DFT results

Within harmonic transition-state theory on rev-vdW-DF2, adsorbed MoI₂ + adsorbed H → adsorbed MoI + adsorbed HI on Si-terminated Mo₅Si₃(110) (remark: this method missed its lab check on barriers; the path's real top is probably higher; only an estimate, as no saddle converged) is found to have a log10 of the forward rate constant in s⁻¹ (200 °C, per site at unit coverages) of -15.7, a log10 of the forward rate constant in s⁻¹ (300 °C, per site at unit coverages) of -10.6, a log10 of the forward rate constant in s⁻¹ (400 °C, per site at unit coverages) of -7.0 and a log10 of the backward rate constant in s⁻¹ (300 °C, per site at unit coverages) of 11.4. Within harmonic transition-state theory on optB88-vdW//rev-vdW-DF2, the reaction Cu(P(CH3)3)(Cp)* → Cu(Cp)* + P(CH3)3* on Al/Cu-terminated θ-CuAl2(101) (remark: the same calculation in rev-vdW-DF2 missed its lab check on barriers; a bond is so stretched that an adsorbate may be little more than its pieces) is found to have a log10 of the forward rate constant in s⁻¹ (200 °C) of 7.0, a log10 of the forward rate constant in s⁻¹ (300 °C) of 8.0 and a log10 of the forward rate constant in s⁻¹ (400 °C) of 8.8. the reaction Co(acac)2* → Co(acac)* + acac* on Si-terminated CoSi2(111) precovered with 16.1 Si per nm² (1.49 nm² cell, acac: acetylacetonate) was studied in harmonic transition-state theory on r2SCAN+rVV10//rev-vdW-DF2 (remark: the same calculation in rev-vdW-DF2 missed its lab check on clean surfaces' barriers; the barrier may be too high, as the path starts above the reactants' lowest state; may include the slab's own magnetism; the program warned about an electronic state; may be too fast, as any rise to the separated fragments isn't counted; may be bound too weakly, as this method favours another spin), where its log10 of the forward rate constant in s⁻¹ (200 °C) equals 5.9, its log10 of the forward rate constant in s⁻¹ (300 °C) equals 7.2, its log10 of the forward rate constant in s⁻¹ (400 °C) equals 8.2 and its log10 of the reaction probability per collision from the gas (300 °C) equals 0.0. the formation of Rh(1,5-COD)* and cyclo[CCHCHCHCH]* from Rh(cyclo[CCHCHCHCH])(1,5-COD)* on Rh(211) (cod: 1,5-cyclooctadiene) was studied in harmonic transition-state theory on optB88-vdW//rev-vdW-DF2 (remark: the same calculation in rev-vdW-DF2 missed its lab check on barriers; an adsorbate's ring lies on the surface, and has nearly left its metal; no saddle, and the path may rise further), where its log10 of the forward rate constant in s⁻¹ (200 °C) equals 7.7, its log10 of the forward rate constant in s⁻¹ (300 °C) equals 8.6 and its log10 of the forward rate constant in s⁻¹ (400 °C) equals 9.3.